Computed values

We ran a mean-field microkinetic model on rev-vdW-DF2 (worse than guessing on published processes) on thermal ALD of RuAl on Al/Ru-terminated RuAl(110) from Ru(chd)(CO)3, then AlH(CH3)2 (doses: 10 Pa for 2 s then 100 Pa for 10 s, with 5 s purges, chd: 1,3-cyclohexadiene) (remark: this model missed its lab check; growth from the precursor alone may be false; the model has no sink for the precursor's carbon, so any that stays limits growth; no growth of RuAl, with solid C favoured; that may be false, as this functional puts deposition too far uphill; the precursor alone deposits more if its residues can form a compound) and found that its net Al deposition per ALD cycle at 300 °C is 0.00 atoms/nm² and its net Ru deposition per ALD cycle at 300 °C is 0.00 atoms/nm².
When thermal ALD of NiAl on Al-terminated NiAl(100) from NiCp(NO), then Al(CH3)3 (doses: 10 Pa for 2 s then 100 Pa for 10 s, with 5 s purges) is calculated with a mean-field microkinetic model on r²SCAN+rVV10//rev-vdW-DF2 (worse than guessing on published processes) (remark: this model missed its lab check; growth from the precursor alone may be false; the precursor already loosens a ligand as it lands; the model has no sink for the precursor's carbon, so any that stays limits growth; saturation is unsure, as dense layers rebuild the surface; no growth of NiAl, with solid Al2O3 favoured; that may be false, as this functional puts deposition too far uphill), the net Al deposition per ALD cycle at 100 °C is 0.00 atoms/nm² and the net Ni deposition per ALD cycle at 100 °C is 0.00 atoms/nm².
When thermal ALD of CuAl2 on Al/Cu-terminated θ-CuAl2(101) from Cu(hfac)2, then Al(CH3)3 (doses: 10 Pa for 2 s then 100 Pa for 10 s, with 5 s purges, hfac: hexafluoroacetylacetonate) is calculated with a mean-field microkinetic model on rev-vdW-DF2 (worse than guessing on published processes) (remark: this model missed its lab check; the precursor already loosens a ligand as it lands; the model has no sink for the precursor's carbon, so any that stays limits growth; saturation is unsure, as dense layers rebuild the surface; no growth of CuAl2, with solid AlF3 favoured; that may be false, as this functional puts deposition too far uphill), the net Al deposition per ALD cycle at 100 °C is 0.00 atoms/nm² and the net Cu deposition per ALD cycle at 100 °C is 0.00 atoms/nm².
When thermal ALD of Ni2Al3 on Al-terminated Ni2Al3(10-11) from NiCp(NO), then Al(CH3)2Cl, then H2 (doses: 10 Pa for 2 s then 100 Pa for 10 s then 100 Pa for 10 s, with 5 s purges) is calculated with a mean-field microkinetic model on r²SCAN+rVV10//rev-vdW-DF2 (worse than guessing on published processes) (remark: this model missed its lab check; growth from the precursor alone may be false; the model has no sink for the precursor's carbon, so any that stays limits growth; saturation is unsure, as dense layers rebuild the surface; no growth of Ni2Al3, with solid AlN favoured; that may be false, as this functional puts deposition too far uphill), the net Al deposition per ALD cycle at 100 °C is 0.00 atoms/nm², the net Ni deposition per ALD cycle at 100 °C is 0.00 atoms/nm², the net Al deposition per ALD cycle at 200 °C is 0.00 atoms/nm² and the net Ni deposition per ALD cycle at 200 °C is 0.00 atoms/nm².
We ran a mean-field microkinetic model on RPBE//rev-vdW-DF2 (worse than guessing on published processes) on thermal ALD of CuAl on Al/Cu-terminated η2-CuAl(001) (axes b < c < a) from Cu(hfac)2, then AlCl3, then H2 (doses: 10 Pa for 2 s then 100 Pa for 10 s then 100 Pa for 10 s, with 5 s purges, hfac: hexafluoroacetylacetonate) (remark: this model missed its lab check; the precursor already loosens a ligand as it lands; the model has no sink for the precursor's carbon, so any that stays limits growth; saturation is unsure, as dense layers rebuild the surface; no growth of CuAl, with solid Al2O3 favoured; that may be false, as this functional puts deposition too far uphill) and found that its net Al deposition per ALD cycle at 100 °C is 0.00 atoms/nm² and its net Cu deposition per ALD cycle at 100 °C is 0.00 atoms/nm².